compound, symmetry, system, expt., theory, result
(001) BNb11Si11Ta surface, Amm2, -, -, PBEsol, surface formation energy 2.0 J/m²
(110) LiMg2Ni surface, Fm-3m, non-spin-polarized, -, r2SCAN, surface formation energy 1.0 J/m²
GeKO4Sc, Pnma, -, -, HSE06, computed direct band gap 5.47 eV
MgTe2Zn, P-4m2, -, -, HSEsol, ΔH_f -0.8 eV per atom
(001) As4RbRu4Sr surface, P4/mmm, alternate slab termination, -, r2SCAN, surface formation energy 0.6 J/m²
TiV9O25, P21/m, -, -, r2SCAN+U, modulus of rigidity (G) 38 GPa; modulus of elasticity 98 GPa
(100) Ca2GaN4P surface, I-4, -, -, r2SCAN, ionisation energy 4.9 eV
K6FeW2O12, C2/m, -, -, r2SCANh, highest magnetic moment on any atom 1.37 μB; magnetisation μ_0M 0.00 T; magnetic energy difference ΔE = E_other − E_FM (lowest-energy other order) -2 meV per magnetic atom
KNaSbAsF10, P-1, -, -, HSE06, computed direct band gap 4.89 eV; computed band gap with SOC 4.90 eV
LaNaO12Si2Te2, P312, -, -, r2SCAN+rVV10, mean atomic volume 12 Å^3/atom
Au2Al3Sn, R-3m, (0001) surface, -, r2SCAN, work function Φ 4.5 eV
Lu2Sc4WN8, P-4m2, (001) surface, -, r2SCAN, surface formation energy 0.5 J/m²
α-tin, -, -, "density 5770 kg/m³ (grey, 298 K), cohesive energy 72 kcal/mol, or 3.12 eV per atom (grey tin, diamond structure, enthalpy of atomisation at 298 K)", r2SCAN+rVV10, volumetric mass density 5.66 g/cm3; energy above the convex hull of competing phases 0 meV/atom; atomisation energy per atom 3.47 eV per atom; density of states at the Fermi level 0.01 per eV per atom
CsMgSiTe3, P-31m, -, -, HSE06, computed direct band gap 2.56 eV; computed band gap with SOC 2.49 eV
Ca3Cu4MgN4, P-4m2, -, -, r2SCAN, ΔH_f -0.6 eV per atom
mercury titanate (HgTiO3), P2_1/c, -, -, r2SCAN, ΔH_f -2.1 eV per atom